According to r2SCAN, orthorhombic lanthanum indium oxide (under uniaxial strain of -0.75% in the [100] direction) (remark: without LO-TO splitting) has a highest optical phonon frequency at Γ of 616 cm^-1.
At the PET-MAD-S 1.6 (machine-learned potential) level, Cs2Li2Cd2Se3S (C2, monoclinic) shows a min. optical phonon freq. at Γ (imag. as negative) of 43.88 cm^-1.
At the BLYP level, manganese hexafluorozirconate (R-3, rhombohedral) shows a net spin moment of 0.62 μB/atom.
According to PBEsol, Li2ZnGeTe2Se2 (P1) has an E_form of -0.61 eV atom⁻¹.
According to HISS, LaScSe2 (R-3m, rhombohedral) has a computed energy band gap of 0.00 eV.
According to HSE12, TiRuRhGe (F-43m) (on the lattice of MnRuRhGe) has a computed energy band gap of 0.00 eV.
According to PBEsol, Ga2Al2N3P (P3m1, trigonal) has a V/N of 12.8 Å³ per atom.
At the PBEsol level, ScMo5 (C2/m, monoclinic) shows a density of electronic states g(E) within roughly 0.2 eV on either side of the Fermi level of 0.677 states/eV per atom.
At the r2SCAN level, La3PAs2 (Immm) (remark: without LO-TO splitting) shows a highest optical phonon frequency at Γ of 223 cm^-1.
At the PET-OMat-S (machine-learned potential) level, ZrNbTi2N4 (Pmm2, orthorhombic) (remark: without LO-TO splitting) shows a highest optical phonon frequency at Γ of 647 cm^-1.
At the PET-OMat-S (machine-learned potential) level, TiPt5P (P4/mmm, tetragonal) shows a K0 of 213 GPa.
According to PET-OMat-S (machine-learned potential), B3 beryllium sulphide (-1% (111) biaxial strain) has a strain energy of 2.055 meV atom⁻¹ and a ⟨σ∥⟩ (tension positive) of -2.316 GPa.
According to HSE06, MgIrGa (I4mm, tetragonal) (-1% (001) biaxial strain) (remark: without LO-TO splitting) has a highest optical phonon frequency at Γ of 328 cm^-1.
At the PBEsol level, Pb6S5Te (C2/m, monoclinic) shows a K0 of 55 GPa.
According to AM05, Zr6Al2GaN3 (C2/m, monoclinic) has a density of electronic states g(E) within roughly 0.4 eV on either side of the Fermi level of 0.376 states/eV per atom.
According to RS-DDH, BClBrI (P2_1/m, monoclinic) has a computed energy band gap of 6.20 eV.